Simulation summary

Q: What does LDA give for neutral interstitial zinc in Ba<sub>2</sub>SrZn (P4/mmm) (32 atoms/cell)?
A: The density of states within about 0.4 eV of the Fermi level is 0.934 states/eV per atom.

Task: estimate the SOGGA result for substitutional boron on the tellurium site in PdTe<sub>2</sub> (P-3m1) (1 out of 18).
Answer: density of states within about 0.4 eV of the Fermi level 0.493 states/eV per atom

Q: What does mBEEF give for Ba substituting for La in LaIrAl6 (P4/mmm) (1 in 4)?
A: The density of states within about 0.4 eV of the Fermi level is 0.310 states/eV per atom.

Task: estimate the AM05 result for substitutional barium on the lanthanum site in Ga<sub>2</sub>LaRh<sub>3</sub> (P6/mmm) (1 out of 6).
Answer: density of states within about 0.4 eV of the Fermi level 0.503 states/eV per atom

Task: estimate the r²SCAN result for Cr<sub>2</sub>N<sub>5</sub>W<sub>3</sub> (P-6m2).
Answer: density of states within about 0.4 eV of the Fermi level 0.688 states/eV per atom

Q: What does HSE06 give for Fe3Pd4Ni (C2/m) (remark: doubtful: it relaxed to a cell whose proportions differ from the given one's by over 8%)?
A: The density of states within about 0.4 eV of the Fermi level is 0.289 states/eV per atom, the spin polarisation near the Fermi level is -36.42 % and the largest spin moment on one atom is 3.642 μB.

Q: What does mBEEF give for Ge<sub>2</sub>NbV<sub>2</sub>Zr (P4mm)?
A: The density of states within about 0.4 eV of the Fermi level is 0.473 states/eV per atom.

Q: What does r²SCAN give for Cu<sub>5</sub>MgSc<sub>6</sub> (Cmmm)?
A: The density of states within about 0.4 eV of the Fermi level is 0.752 states/eV per atom.

Task: estimate the PBEsol result for a neutral magnesium antisite on the zirconium site (site 2 of 2) in C<sub>2</sub>InMgZr<sub>4</sub> (P-6m2) (32 atoms/cell).
Answer: density of states within about 0.4 eV of the Fermi level 0.533 states/eV per atom

Task: estimate the r²SCAN result for Cu substituting for Fe in Co2FeAl (Fm-3m) (12.5% Cu).
Answer: density of states within about 0.4 eV of the Fermi level 0.396 states/eV per atom, spin polarisation near the Fermi level -11.43 %, net spin moment of the cell 38.94 μB and largest spin moment on one atom 2.981 μB

Q: What does HSE06 give for substitutional gold on the silver site (site 1 of 4) in Ag<sub>5</sub>Al<sub>7</sub> (Pm) (1 out of 10) (remark: doubtful)?
A: The density of states within about 0.4 eV of the Fermi level is 0.215 states/eV per atom.

Q: What does r²SCAN give for the neutral antimony vacancy in Ni<sub>9</sub>Sb<sub>2</sub>Si (P4/mmm) (48 atoms/cell)?
A: The density of states within about 0.4 eV of the Fermi level is 0.711 states/eV per atom.

Q: What does r²SCAN give for the neutral lanthanum vacancy in B<sub>4</sub>Co<sub>2</sub>La<sub>2</sub>Rh<sub>3</sub> (Fmmm) (33 atoms/cell)?
A: The density of states within about 0.4 eV of the Fermi level is 0.288 states/eV per atom.

Task: estimate the mBEEF result for MnMo<sub>2</sub>Ti (F-43m).
Answer: density of states within about 0.4 eV of the Fermi level 0.748 states/eV per atom

Task: estimate the LDA result for Cu4MnSe4 (I-42m).
Answer: density of states within about 0.4 eV of the Fermi level 0.443 states/eV per atom, spin polarisation near the Fermi level 59.92 % and largest spin moment on one atom 3.227 μB

Q: What does HISS give for Te substituting for Sb in Ga3NPSb (C2) (1 in 5)?
A: The density of states within about 0.4 eV of the Fermi level is 0.105 states/eV per atom.

Q: What does r²SCAN give for AuC<sub>2</sub>Co<sub>2</sub>La<sub>4</sub>Pd (I4/mmm)?
A: The density of states within about 0.4 eV of the Fermi level is 0.520 states/eV per atom, the shear modulus (Hill average) is 37.52 GPa, the Young's modulus (Hill average) is 100.1 GPa, the Poisson's ratio (Hill average) is 0.334, the longitudinal speed of sound in a polycrystal is 4.328 km/s and the transverse speed of sound in a polycrystal is 2.159 km/s.

Task: estimate the PBEsol result for a neutral Ni-on-Zn antisite in Ni2ZnAl2 (P4/mbm) (30-atom cell).
Answer: density of states within about 0.4 eV of the Fermi level 0.327 states/eV per atom

Q: What does r²SCAN give for Si substituting for C in Ti3PtC2 (P63/mmc) (1 in 16)?
A: The density of states within about 0.4 eV of the Fermi level is 0.527 states/eV per atom.

Q: What does PBEsol give for the neutral zirconium vacancy (15-fold site) in GaSn<sub>2</sub>Zr<sub>5</sub> (C2/c) (32 atoms/cell)?
A: The density of states within about 0.4 eV of the Fermi level is 0.927 states/eV per atom.

Q: What does LDA give for substitutional selenium on the sulfur site (4-fold site) in Rh<sub>3</sub>S<sub>8</sub> (R-3) (1 out of 24)?
A: The density of states within about 0.4 eV of the Fermi level is 0.339 states/eV per atom.

Task: estimate the r²SCAN result for a neutral Zn vacancy in HfRh2Zn (Fm-3m) (32-atom cell).
Answer: density of states within about 0.4 eV of the Fermi level 0.227 states/eV per atom

Q: What does r²SCAN give for substitutional antimony on the selenium site (site 9 of 9) in MoSSe<sub>9</sub>Ta<sub>4</sub> (Cm) (1 out of 27)?
A: The density of states within about 0.4 eV of the Fermi level is 0.628 states/eV per atom.

Task: estimate the HSE06 result for Al<sub>4</sub>Ge<sub>2</sub>Mg<sub>2</sub>Rh (C2/m).
Answer: density of states within about 0.4 eV of the Fermi level 0.170 states/eV per atom